Relaxed structures from a DFT study of the etch step CF3I(g) → CF3 (on 1 Si) + I (on 1 Si) (CF3I breaking its C-I bond) on bare Si(100), with buckled dimers (p(2×2))

They can include metastable forms, forms that only their symmetry keeps from distorting, and reference structures, such as a clean host or a free molecule. Many lattices were held, and may come from another functional. Learned potentials proposed many of the starting structures, and made any amorphous part.

A slab (1 C, 3 F, 16 H, 1 I and 56 Si atoms), relaxed in r2SCAN+rVV10 with the first 32 atoms held:
77
Lattice="10.8715 0 0 0 10.8715 0 0 0 25" pbc="T T F"
H 0.814 0.797 6.007
H 6.227 0.815 6
H 1.92 1.904 6.007
H 7.338 1.927 6
H 3.515 3.532 6.007
H 8.969 3.509 6
H 4.622 4.638 6.007
H 10.08 4.62 6
H 6.25 6.233 6.007
H 0.791 6.251 6
H 7.356 7.339 6.007
H 1.903 7.362 6
H 3.533 8.945 6
H 8.951 8.968 6.007
H 4.644 10.056 6
H 10.057 10.074 6.007
Si 0 0 6.928
Si 5.436 0 6.928
Si 2.718 2.718 6.928
Si 8.154 2.718 6.928
Si 0 5.436 6.928
Si 5.436 5.436 6.928
Si 2.718 8.154 6.928
Si 8.154 8.154 6.928
Si 4.077 1.359 8.287
Si 9.513 1.359 8.287
Si 1.359 4.077 8.287
Si 6.795 4.077 8.287
Si 4.077 6.795 8.287
Si 9.513 6.795 8.287
Si 1.359 9.513 8.287
Si 6.795 9.513 8.287
Si 8.141 0.012 9.643
Si 5.483 2.671 9.638
Si 10.827 2.761 9.644
Si 2.707 5.447 9.642
Si 8.165 5.425 9.644
Si 0.044 8.11 9.639
Si 5.392 8.198 9.645
Si 2.729 10.858 9.643
Si 1.339 1.375 10.899
Si 4.1 4.053 10.892
Si 6.775 6.813 10.904
Si 9.531 9.491 10.897
Si 6.814 1.34 11.099
Si 9.485 4.092 11.099
Si 1.377 6.778 11.093
Si 4.061 9.539 11.102
Si 10.865 -0.001 12.223
Si 2.72 2.712 12.21
Si 5.434 5.433 12.218
Si 8.154 8.157 12.226
Si 5.434 0.014 12.516
Si 8.139 2.721 12.514
Si 10.87 5.435 12.494
Si 2.719 8.156 12.497
Si 1.376 3.921 13.708
Si 4.225 6.778 13.722
Si 9.508 6.936 13.75
Si 1.216 9.519 13.747
Si 9.657 1.359 13.762
Si 4.079 1.536 13.771
Si 6.617 4.074 13.771
Si 6.796 9.367 13.764
Si 2.022 0.714 14.476
Si 7.442 6.13 14.477
Si 8.856 10.17 14.514
Si 3.336 4.809 14.649
Si 0.454 2.292 15.181
Si 5.866 7.697 15.186
Si 10.444 8.582 15.198
Si 4.991 3.163 15.284
I 2.202 5.878 17.002
F 2.831 3.331 18.331
C 3.091 4.601 18.579
F 4.396 4.793 18.627
F 2.545 4.949 19.738

A slab (1 C, 3 F, 16 H, 1 I and 56 Si atoms), relaxed in r2SCAN+rVV10 with the first 32 atoms held:
77
Lattice="10.8715 0 0 0 10.8715 0 0 0 25" pbc="T T F"
H 0.814 0.797 6.007
H 6.227 0.815 6
H 1.92 1.904 6.007
H 7.338 1.927 6
H 3.515 3.532 6.007
H 8.969 3.509 6
H 4.622 4.638 6.007
H 10.08 4.62 6
H 6.25 6.233 6.007
H 0.791 6.251 6
H 7.356 7.339 6.007
H 1.903 7.362 6
H 3.533 8.945 6
H 8.951 8.968 6.007
H 4.644 10.056 6
H 10.057 10.074 6.007
Si 0 0 6.928
Si 5.436 0 6.928
Si 2.718 2.718 6.928
Si 8.154 2.718 6.928
Si 0 5.436 6.928
Si 5.436 5.436 6.928
Si 2.718 8.154 6.928
Si 8.154 8.154 6.928
Si 4.077 1.359 8.287
Si 9.513 1.359 8.287
Si 1.359 4.077 8.287
Si 6.795 4.077 8.287
Si 4.077 6.795 8.287
Si 9.513 6.795 8.287
Si 1.359 9.513 8.287
Si 6.795 9.513 8.287
Si 8.146 0.013 9.646
Si 5.49 2.674 9.635
Si 10.825 2.762 9.639
Si 2.708 5.448 9.643
Si 8.151 5.43 9.649
Si 0.044 8.121 9.642
Si 5.393 8.192 9.646
Si 2.734 10.842 9.635
Si 1.339 1.358 10.872
Si 4.118 4.063 10.886
Si 6.757 6.809 10.928
Si 9.537 9.501 10.915
Si 6.819 1.342 11.096
Si 9.483 4.097 11.09
Si 1.381 6.79 11.089
Si 4.06 9.524 11.102
Si 2.746 2.678 12.146
Si 0.001 0.026 12.248
Si 8.16 8.151 12.23
Si 5.408 5.439 12.271
Si 5.439 0.001 12.494
Si 8.138 2.735 12.51
Si 10.868 5.447 12.47
Si 2.719 8.151 12.521
Si 1.421 3.923 13.586
Si 4.097 1.524 13.735
Si 6.807 9.378 13.747
Si 9.649 1.396 13.781
Si 6.617 4.062 13.786
Si 4.193 6.78 13.811
Si 9.51 6.931 13.756
Si 1.215 9.52 13.77
Si 2.059 0.698 14.476
Si 7.447 6.116 14.486
Si 8.855 10.196 14.502
Si 3.32 4.76 14.678
Si 0.513 2.354 15.111
Si 5.902 7.712 15.179
Si 10.414 8.605 15.195
Si 4.99 3.128 15.272
I 1.711 4.825 17.024
F 2.713 7.63 17.086
F 4.146 6.251 17.945
C 2.856 6.559 17.862
F 2.395 6.839 19.077

A slab (1 C, 3 F, 16 H, 1 I and 56 Si atoms), relaxed in r2SCAN+rVV10 with the first 32 atoms held:
77
Lattice="10.8715 0 0 0 10.8715 0 0 0 25" pbc="T T F"
H 0.814 0.797 6.007
H 6.227 0.815 6
H 1.92 1.904 6.007
H 7.338 1.927 6
H 3.515 3.532 6.007
H 8.969 3.509 6
H 4.622 4.638 6.007
H 10.08 4.62 6
H 6.25 6.233 6.007
H 0.791 6.251 6
H 7.356 7.339 6.007
H 1.903 7.362 6
H 3.533 8.945 6
H 8.951 8.968 6.007
H 4.644 10.056 6
H 10.057 10.074 6.007
Si 0 0 6.928
Si 5.436 0 6.928
Si 2.718 2.718 6.928
Si 8.154 2.718 6.928
Si 0 5.436 6.928
Si 5.436 5.436 6.928
Si 2.718 8.154 6.928
Si 8.154 8.154 6.928
Si 4.077 1.359 8.287
Si 9.513 1.359 8.287
Si 1.359 4.077 8.287
Si 6.795 4.077 8.287
Si 4.077 6.795 8.287
Si 9.513 6.795 8.287
Si 1.359 9.513 8.287
Si 6.795 9.513 8.287
Si 8.144 0.01 9.643
Si 5.48 2.674 9.641
Si 10.831 2.761 9.641
Si 2.706 5.447 9.644
Si 8.166 5.425 9.643
Si 0.045 8.108 9.642
Si 5.392 8.194 9.64
Si 2.727 10.862 9.643
Si 1.342 1.382 10.905
Si 4.098 4.058 10.9
Si 6.778 6.815 10.901
Si 9.537 9.493 10.901
Si 6.816 1.341 11.094
Si 9.498 4.099 11.092
Si 1.377 6.774 11.102
Si 4.052 9.526 11.088
Si 10.87 0.005 12.231
Si 2.71 2.732 12.227
Si 5.429 5.447 12.219
Si 8.153 8.159 12.225
Si 8.161 2.721 12.495
Si 10.867 5.437 12.511
Si 2.713 8.159 12.506
Si 5.433 10.863 12.486
Si 4.055 1.476 13.731
Si 6.665 4.092 13.737
Si 4.232 6.799 13.735
Si 9.658 1.367 13.761
Si 1.36 3.926 13.751
Si 9.506 6.949 13.759
Si 6.787 9.367 13.751
Si 1.199 9.507 13.765
Si 1.999 0.696 14.486
Si 7.441 6.153 14.483
Si 8.843 10.18 14.482
Si 3.337 4.826 14.64
Si 4.984 3.155 15.125
Si 0.447 2.28 15.207
Si 5.866 7.718 15.202
Si 10.406 8.607 15.21
I 3.528 4.784 17.296
F 2.239 7.494 17.399
C 2.2 6.42 18.186
F 0.939 6.005 18.29
F 2.646 6.75 19.398

A slab (1 C, 3 F, 16 H, 1 I and 56 Si atoms), relaxed in r2SCAN+rVV10 with the first 32 atoms held:
77
Lattice="10.8715 0 0 0 10.8715 0 0 0 25" pbc="T T F"
H 0.814 0.797 6.007
H 6.227 0.815 6
H 1.92 1.904 6.007
H 7.338 1.927 6
H 3.515 3.532 6.007
H 8.969 3.509 6
H 4.622 4.638 6.007
H 10.08 4.62 6
H 6.25 6.233 6.007
H 0.791 6.251 6
H 7.356 7.339 6.007
H 1.903 7.362 6
H 3.533 8.945 6
H 8.951 8.968 6.007
H 4.644 10.056 6
H 10.057 10.074 6.007
Si 0 0 6.928
Si 5.436 0 6.928
Si 2.718 2.718 6.928
Si 8.154 2.718 6.928
Si 0 5.436 6.928
Si 5.436 5.436 6.928
Si 2.718 8.154 6.928
Si 8.154 8.154 6.928
Si 4.077 1.359 8.287
Si 9.513 1.359 8.287
Si 1.359 4.077 8.287
Si 6.795 4.077 8.287
Si 4.077 6.795 8.287
Si 9.513 6.795 8.287
Si 1.359 9.513 8.287
Si 6.795 9.513 8.287
Si 8.143 0.013 9.642
Si 5.472 2.692 9.641
Si 10.835 2.757 9.642
Si 8.168 5.416 9.643
Si 2.703 5.454 9.645
Si 0.038 8.114 9.64
Si 5.402 8.18 9.645
Si 2.727 10.858 9.642
Si 1.343 1.373 10.908
Si 4.094 4.074 10.914
Si 6.778 6.788 10.916
Si 9.53 9.495 10.906
Si 6.815 1.359 11.078
Si 9.505 4.094 11.094
Si 1.368 6.781 11.094
Si 4.057 9.518 11.081
Si 2.703 2.74 12.214
Si 8.179 8.117 12.213
Si 10.87 10.869 12.242
Si 5.428 5.437 12.263
Si 5.436 0.007 12.453
Si 8.168 2.708 12.497
Si 0.003 5.435 12.507
Si 2.705 8.167 12.498
Si 4.032 1.448 13.711
Si 1.388 3.939 13.727
Si 6.736 4.133 13.747
Si 4.13 6.735 13.744
Si 6.859 9.433 13.672
Si 9.673 1.373 13.777
Si 9.501 6.927 13.751
Si 1.208 9.509 13.776
Si 1.97 0.71 14.499
Si 8.913 10.169 14.493
Si 4.893 3.262 14.911
Si 3.162 4.934 14.905
Si 7.686 5.951 14.864
Si 5.99 7.622 14.885
Si 0.445 2.322 15.203
Si 10.44 8.566 15.208
C 5.647 8.296 16.679
F 4.598 9.162 16.692
I 2.367 5.562 17.154
F 6.719 8.986 17.151
F 5.379 7.34 17.588

A slab (1 C, 3 F, 16 H, 1 I and 56 Si atoms), relaxed in r2SCAN+rVV10 with the first 32 atoms held:
77
Lattice="10.8715 0 0 0 10.8715 0 0 0 25" pbc="T T F"
H 0.814 0.797 6.007
H 6.227 0.815 6
H 1.92 1.904 6.007
H 7.338 1.927 6
H 3.515 3.532 6.007
H 8.969 3.509 6
H 4.622 4.638 6.007
H 10.08 4.62 6
H 6.25 6.233 6.007
H 0.791 6.251 6
H 7.356 7.339 6.007
H 1.903 7.362 6
H 3.533 8.945 6
H 8.951 8.968 6.007
H 4.644 10.056 6
H 10.057 10.074 6.007
Si 0 0 6.928
Si 5.436 0 6.928
Si 2.718 2.718 6.928
Si 8.154 2.718 6.928
Si 0 5.436 6.928
Si 5.436 5.436 6.928
Si 2.718 8.154 6.928
Si 8.154 8.154 6.928
Si 4.077 1.359 8.287
Si 9.513 1.359 8.287
Si 1.359 4.077 8.287
Si 6.795 4.077 8.287
Si 4.077 6.795 8.287
Si 9.513 6.795 8.287
Si 1.359 9.513 8.287
Si 6.795 9.513 8.287
Si 8.141 0.013 9.643
Si 5.471 2.692 9.641
Si 10.833 2.758 9.641
Si 8.167 5.418 9.642
Si 2.703 5.454 9.646
Si 0.038 8.116 9.64
Si 5.401 8.182 9.644
Si 2.727 10.859 9.64
Si 1.341 1.373 10.906
Si 4.093 4.071 10.915
Si 6.775 6.789 10.914
Si 9.526 9.493 10.907
Si 6.812 1.36 11.079
Si 9.502 4.096 11.093
Si 1.367 6.782 11.094
Si 4.055 9.52 11.08
Si 2.702 2.735 12.217
Si 8.173 8.117 12.215
Si 10.867 10.869 12.238
Si 5.427 5.437 12.261
Si 5.432 0.009 12.455
Si 8.165 2.711 12.496
Si 0 5.436 12.505
Si 2.705 8.168 12.496
Si 4.032 1.449 13.72
Si 1.386 3.941 13.724
Si 6.73 4.132 13.748
Si 4.128 6.735 13.74
Si 6.854 9.437 13.676
Si 9.671 1.375 13.771
Si 9.497 6.927 13.751
Si 1.208 9.514 13.771
Si 1.968 0.714 14.498
Si 8.911 10.172 14.491
Si 4.89 3.264 14.921
Si 3.158 4.936 14.903
Si 7.679 5.954 14.861
Si 5.983 7.626 14.886
Si 0.44 2.325 15.197
Si 10.438 8.57 15.198
C 5.6 8.274 16.684
F 4.466 9.024 16.715
I 2.36 5.575 17.148
F 6.598 9.073 17.142
F 5.448 7.292 17.593

A slab (1 C, 3 F, 16 H, 1 I and 56 Si atoms), relaxed in r2SCAN+rVV10 with the first 32 atoms held:
77
Lattice="10.8715 0 0 0 10.8715 0 0 0 25" pbc="T T F"
H 0.814 0.797 6.007
H 6.227 0.815 6
H 1.92 1.904 6.007
H 7.338 1.927 6
H 3.515 3.532 6.007
H 8.969 3.509 6
H 4.622 4.638 6.007
H 10.08 4.62 6
H 6.25 6.233 6.007
H 0.791 6.251 6
H 7.356 7.339 6.007
H 1.903 7.362 6
H 3.533 8.945 6
H 8.951 8.968 6.007
H 4.644 10.056 6
H 10.057 10.074 6.007
Si 0 0 6.928
Si 5.436 0 6.928
Si 2.718 2.718 6.928
Si 8.154 2.718 6.928
Si 0 5.436 6.928
Si 5.436 5.436 6.928
Si 2.718 8.154 6.928
Si 8.154 8.154 6.928
Si 4.077 1.359 8.287
Si 9.513 1.359 8.287
Si 1.359 4.077 8.287
Si 6.795 4.077 8.287
Si 4.077 6.795 8.287
Si 9.513 6.795 8.287
Si 1.359 9.513 8.287
Si 6.795 9.513 8.287
Si 8.143 0.011 9.645
Si 5.481 2.673 9.642
Si 10.828 2.759 9.641
Si 2.708 5.446 9.644
Si 8.163 5.426 9.642
Si 0.044 8.11 9.641
Si 5.394 8.198 9.641
Si 2.729 10.861 9.642
Si 1.339 1.377 10.903
Si 4.099 4.056 10.901
Si 6.778 6.817 10.903
Si 9.534 9.492 10.901
Si 6.813 1.339 11.1
Si 9.488 4.092 11.089
Si 1.379 6.776 11.096
Si 4.059 9.535 11.092
Si 10.866 0.007 12.224
Si 2.716 2.72 12.226
Si 5.435 5.439 12.226
Si 8.148 8.163 12.226
Si 5.43 0.001 12.507
Si 8.151 2.722 12.505
Si 10.867 5.428 12.491
Si 2.723 8.157 12.496
Si 9.668 1.362 13.737
Si 9.496 6.919 13.74
Si 6.793 9.358 13.742
Si 1.229 9.526 13.745
Si 4.074 1.512 13.76
Si 1.351 3.929 13.753
Si 6.64 4.075 13.761
Si 4.226 6.803 13.755
Si 2.011 0.715 14.487
Si 3.406 4.748 14.48
Si 7.437 6.137 14.486
Si 8.765 10.263 14.633
Si 10.416 8.602 15.143
Si 0.433 2.278 15.203
Si 4.972 3.178 15.202
Si 5.878 7.719 15.206
I 8.836 10.238 17.287
F 7.674 2.125 17.467
F 6.13 0.623 17.694
C 7.375 0.953 18.025
F 7.458 1.068 19.349

A slab (1 C, 3 F, 16 H, 1 I and 56 Si atoms), relaxed in r2SCAN+rVV10 with the first 32 atoms held:
77
Lattice="10.8715 0 0 0 10.8715 0 0 0 25" pbc="T T F"
H 0.814 0.797 6.007
H 6.227 0.815 6
H 1.92 1.904 6.007
H 7.338 1.927 6
H 3.515 3.532 6.007
H 8.969 3.509 6
H 4.622 4.638 6.007
H 10.08 4.62 6
H 6.25 6.233 6.007
H 0.791 6.251 6
H 7.356 7.339 6.007
H 1.903 7.362 6
H 3.533 8.945 6
H 8.951 8.968 6.007
H 4.644 10.056 6
H 10.057 10.074 6.007
Si 0 0 6.928
Si 5.436 0 6.928
Si 2.718 2.718 6.928
Si 8.154 2.718 6.928
Si 0 5.436 6.928
Si 5.436 5.436 6.928
Si 2.718 8.154 6.928
Si 8.154 8.154 6.928
Si 4.077 1.359 8.287
Si 9.513 1.359 8.287
Si 1.359 4.077 8.287
Si 6.795 4.077 8.287
Si 4.077 6.795 8.287
Si 9.513 6.795 8.287
Si 1.359 9.513 8.287
Si 6.795 9.513 8.287
Si 8.144 0.012 9.643
Si 5.481 2.684 9.643
Si 10.827 2.757 9.646
Si 2.712 5.447 9.646
Si 8.168 5.408 9.637
Si 0.054 8.109 9.635
Si 5.389 8.198 9.639
Si 2.715 10.866 9.65
Si 1.32 1.375 10.928
Si 4.104 4.065 10.915
Si 6.772 6.794 10.876
Si 9.553 9.497 10.887
Si 6.817 1.353 11.091
Si 9.493 4.087 11.103
Si 1.384 6.776 11.095
Si 4.048 9.534 11.091
Si 8.178 8.117 12.15
Si 2.724 2.718 12.227
Si 10.844 0.002 12.27
Si 5.437 5.461 12.252
Si 5.432 0.012 12.473
Si 8.153 2.715 12.525
Si 0.003 5.436 12.493
Si 2.704 8.168 12.51
Si 6.856 9.363 13.596
Si 1.371 3.941 13.747
Si 9.529 6.957 13.733
Si 9.632 1.345 13.811
Si 4.072 1.499 13.754
Si 6.648 4.081 13.778
Si 4.214 6.832 13.786
Si 1.181 9.493 13.783
Si 2.008 0.678 14.48
Si 3.421 4.758 14.503
Si 7.492 6.134 14.479
Si 8.76 10.198 14.682
Si 5.948 7.791 15.119
Si 0.469 2.275 15.183
Si 4.978 3.166 15.207
Si 10.427 8.559 15.268
I 7.191 10.256 17.05
F 8.269 2.16 17.161
C 8.388 1.071 17.915
F 9.669 0.726 17.984
F 7.939 1.338 19.137

A slab (1 C, 3 F, 16 H, 1 I and 56 Si atoms), relaxed in r2SCAN+rVV10 with the first 32 atoms held:
77
Lattice="10.8715 0 0 0 10.8715 0 0 0 25" pbc="T T F"
H 0.814 0.797 6.007
H 6.227 0.815 6
H 1.92 1.904 6.007
H 7.338 1.927 6
H 3.515 3.532 6.007
H 8.969 3.509 6
H 4.622 4.638 6.007
H 10.08 4.62 6
H 6.25 6.233 6.007
H 0.791 6.251 6
H 7.356 7.339 6.007
H 1.903 7.362 6
H 3.533 8.945 6
H 8.951 8.968 6.007
H 4.644 10.056 6
H 10.057 10.074 6.007
Si 0 0 6.928
Si 5.436 0 6.928
Si 2.718 2.718 6.928
Si 8.154 2.718 6.928
Si 0 5.436 6.928
Si 5.436 5.436 6.928
Si 2.718 8.154 6.928
Si 8.154 8.154 6.928
Si 4.077 1.359 8.287
Si 9.513 1.359 8.287
Si 1.359 4.077 8.287
Si 6.795 4.077 8.287
Si 4.077 6.795 8.287
Si 9.513 6.795 8.287
Si 1.359 9.513 8.287
Si 6.795 9.513 8.287
Si 8.145 0.01 9.645
Si 5.48 2.673 9.64
Si 10.825 2.764 9.64
Si 2.708 5.444 9.645
Si 8.162 5.428 9.645
Si 0.045 8.11 9.64
Si 5.39 8.199 9.641
Si 2.73 10.86 9.642
Si 1.338 1.38 10.893
Si 4.1 4.053 10.902
Si 6.77 6.819 10.902
Si 9.536 9.49 10.902
Si 6.813 1.339 11.097
Si 9.491 4.098 11.096
Si 1.38 6.777 11.096
Si 4.057 9.533 11.099
Si 0.006 0.003 12.222
Si 2.716 2.712 12.222
Si 5.433 5.435 12.228
Si 8.155 8.155 12.228
Si 8.146 2.724 12.501
Si 10.865 5.444 12.5
Si 2.721 8.15 12.506
Si 5.439 10.869 12.506
Si 9.644 1.352 13.739
Si 1.369 3.948 13.737
Si 4.084 1.509 13.757
Si 6.645 4.082 13.758
Si 4.234 6.801 13.765
Si 9.505 6.943 13.757
Si 6.792 9.358 13.763
Si 1.207 9.504 13.758
Si 2.044 0.672 14.504
Si 3.427 4.742 14.495
Si 7.463 6.125 14.522
Si 8.851 10.164 14.495
Si 0.448 2.274 15.141
Si 4.996 3.162 15.213
Si 5.878 7.715 15.234
Si 10.425 8.59 15.214
I 9.572 4.036 17.028
F 6.937 5.178 17.806
F 8.507 6.667 17.933
C 8.211 5.384 18.168
F 8.314 5.161 19.476

A slab (1 C, 3 F, 16 H, 1 I and 56 Si atoms), relaxed in r2SCAN+rVV10 with the first 32 atoms held:
77
Lattice="10.8715 0 0 0 10.8715 0 0 0 25" pbc="T T F"
H 0.814 0.797 6.007
H 6.227 0.815 6
H 1.92 1.904 6.007
H 7.338 1.927 6
H 3.515 3.532 6.007
H 8.969 3.509 6
H 4.622 4.638 6.007
H 10.08 4.62 6
H 6.25 6.233 6.007
H 0.791 6.251 6
H 7.356 7.339 6.007
H 1.903 7.362 6
H 3.533 8.945 6
H 8.951 8.968 6.007
H 4.644 10.056 6
H 10.057 10.074 6.007
Si 0 0 6.928
Si 5.436 0 6.928
Si 2.718 2.718 6.928
Si 8.154 2.718 6.928
Si 0 5.436 6.928
Si 5.436 5.436 6.928
Si 2.718 8.154 6.928
Si 8.154 8.154 6.928
Si 4.077 1.359 8.287
Si 9.513 1.359 8.287
Si 1.359 4.077 8.287
Si 6.795 4.077 8.287
Si 4.077 6.795 8.287
Si 9.513 6.795 8.287
Si 1.359 9.513 8.287
Si 6.795 9.513 8.287
Si 8.147 0.006 9.647
Si 5.478 2.676 9.637
Si 10.836 2.758 9.643
Si 8.166 5.425 9.644
Si 2.697 5.456 9.64
Si 0.043 8.11 9.642
Si 5.396 8.19 9.642
Si 2.729 10.859 9.644
Si 1.344 1.375 10.91
Si 4.091 4.063 10.882
Si 6.78 6.812 10.909
Si 9.538 9.488 10.91
Si 6.812 1.341 11.09
Si 9.503 4.099 11.09
Si 1.371 6.782 11.105
Si 4.053 9.52 11.09
Si -0.001 0.002 12.241
Si 2.702 2.751 12.209
Si 5.402 5.456 12.206
Si 8.155 8.155 12.242
Si 8.171 2.709 12.484
Si 10.866 5.436 12.514
Si 2.716 8.158 12.515
Si 5.443 10.853 12.484
Si 4.015 1.441 13.696
Si 1.388 3.946 13.743
Si 6.706 4.137 13.688
Si 4.205 6.764 13.742
Si 9.66 1.364 13.77
Si 9.516 6.948 13.78
Si 6.792 9.366 13.768
Si 1.2 9.506 13.78
Si 1.949 0.715 14.504
Si 7.437 6.196 14.505
Si 8.845 10.181 14.508
Si 4.872 3.28 14.875
Si 3.17 4.981 14.892
Si 0.427 2.323 15.206
Si 5.833 7.725 15.198
Si 10.417 8.604 15.23
F 6.455 1.747 16.491
C 5.496 2.71 16.624
I 2.554 5.596 17.197
F 6.059 3.715 17.329
F 4.524 2.178 17.394
